Simulation summary

- gas-phase protolysis WH2Cp2 + (CH3)3CNH2 → WH((CH3)3CNH)Cp2 + H2: PW6B95-D3(BJ)//ωB97X-D3(BJ) (remark: the same calculation in ωB97M-V missed its lab check on activation energies) ΔH‡ (298 K, singlet path, vs. separated reactants) 264.3 kJ mol⁻¹
- gas-phase formation of WH(O)2Cl and SiCl(CH3)3 from WO2Cl2 and SiH(CH3)3 via ligand exchange: PW6B95-D3(BJ)//ωB97X-D3(BJ) (remark: not checked against measurements) ΔH‡ (298 K, singlet path, vs. separated reactants) 68.2 kJ mol⁻¹
- reaction MoBr4(g) + SiH3N(CH3)2(g) → Mo(N(CH3)2)Br3(g) + SiH3Br(g) (ligand exchange): PBE0-D3(BJ)//ωB97X-D3(BJ) (remark: not checked against measurements; a lower saddle may exist) enthalpy of activation at 298 K (triplet pathway, from separated reactants) -4.2 kJ mol⁻¹
- gas-phase reaction BClI2 + HI → BI3 + HCl: PW6B95-D3(BJ)//ωB97X-D3(BJ) (remark: the same calculation in ωB97M-V missed its lab check on activation energies) ΔH‡ (298 K, singlet path, vs. separated reactants) 95.5 kJ mol⁻¹
- gas-phase reaction Ta(CH3)2Cl2I + HI → Ta(CH3)Cl2I2 + CH4: CCSD(T)//ωB97X-D3(BJ) (remark: the same calculation in ωB97M-V missed its lab check on activation energies; its basis overbinds saddles with such heavy atoms, so the barrier is probably too low) ΔH‡ (298 K, singlet path, vs. separated reactants) 28.9 kJ mol⁻¹
- the gas-phase abstraction Ru(CH2CHCHCH2)(PhEt) + Br → Ru(cyclo[C(CHCH3)CHCHCHCHCH])(CH2CHCHCH2) + HBr, PhEt: ethylbenzene: r²SCAN-D4//ωB97X-D3(BJ) (remark: the same calculation in ωB97M-V missed its lab check on activation energies; the saddle lies below the separated products) activation enthalpy at 298 K relative to the separated reactants on the doublet surface -58.0 kJ mol⁻¹
- the gas-phase protolysis InF3 + CH3SH → In(CH3S)F2 + HF: r²SCAN-D4//ωB97X-D3(BJ) (remark: the same calculation in ωB97M-V missed its lab check on activation energies; the saddle lies below the separated products) ΔH‡ (298 K, singlet path, vs. separated reactants) -84.0 kJ mol⁻¹
- the gas-phase protolysis SiBr4 + (CH3)2NNH2 → SiBr3NHN(CH3)2 + HBr: r²SCAN-D4//ωB97X-D3(BJ) (remark: the same calculation in ωB97M-V missed its lab check on activation energies; part of the path wasn't followed, so the barrier may be higher) ΔH‡ (298 K, singlet path, vs. separated reactants) 46.8 kJ mol⁻¹